* CN2Nb2Ta in I4mm: DFT (LDA) N(E) within ~0.2 eV of EF 0.435 states/eV per atom
* titanium(III) oxyfluoride (TiOF) in R-3m: DFT-PBE N(E) within ~0.2 eV of EF 0.696 states/eV per atom, spin polarization around the Fermi energy 99.85 %, largest on-site spin moment 1.129 μ_B
* In3NP2(11-20) in P3m1, t_film = 5.9 Å: r2SCAN+D4 CBM depth below vacuum 4.42 eV
* Mg4Ag5Cd in P4/mmm, (110) surface, 9.5 Å film: DFT-PBE (remark: doubtful) N(E) within ~0.2 eV of EF 0.373 states/eV per atom
* LiS6Ti3 in P-3m1, S-site Se (Se_S) (site 2 of 3), 1 of 18 replaced: DFT-PBEsol (remark: doubtful: it includes the strain energy of another functional's geometry) substitution energy 0.44 eV
* ZrW2 in Fd-3m, neutral W-on-Zr antisite, 24-atom cell: DFT (r2SCAN) average outward breathing displacement of the defect's nearest neighbours -0.018 angstrom, largest atomic shift in the host crystal 0.021 angstrom
* AgCl2Na(110) in P4/mmm, t_film = 11.0 Å: DFT-PBEsol average nearest-neighbour interatomic distance 2.710 angstrom, distance between the top and bottom atomic planes of the slab 8.456 angstrom, minimum interatomic distance 2.644 angstrom
* 2H-zinc sulfide(11-20), t_film = 5.8 Å: DFT-PBEsol (remark: doubtful: it includes the strain energy of another functional's geometry) specific surface energy 0.59 J/m²
* In5AlP6 in P3m1, neutral P vacancy (site 1 of 6), 36-atom cell, from the pure elements: PET-OMat-S (machine-learned potential) formation energy 2.06 eV
* Ge3SiSn2 in Cm: SevenNet-l3i5 (machine-learned potential) θD from the mean sound velocity 234.0 K
* silver bifluoride (AgHF2) in R-3m, (11-20) slab, t_film = 3.7 Å: DFT-PBEsol IP 6.46 eV
* C2NbV(10-10) in R-3m, t_film = 4.4 Å: DFT-PBE N(E) within ~0.2 eV of EF 0.526 states/eV per atom
* HfN4Ti3(010) in C2/m, t_film = 4.6 Å: DFT (LDA) calculated bandgap energy 0.00 eV
* NbSiC2 in R3m, In substituting for Si, 1 in 7: DFT-PBE (remark: doubtful: it includes the strain energy of another functional's geometry) substitution energy 1.36 eV
* ZrV2O6H2, sheet: hybrid DFT (HSE06) calculated widest band gap in the vicinity of the Fermi level 4.308 eV, calculated energy of the lowest unoccupied state relative to the highest occupied state 4.308 eV
* TiV2H4 in I41/a: DFT (LDA) calculated bandgap energy 0.00 eV